Calculated properties

Crystal	Space group	Method	Density of states within about 0.2 eV of the Fermi level [states/eV per atom]
Al₄GaN₄As	Imm2	vdW-DF-cx	0.112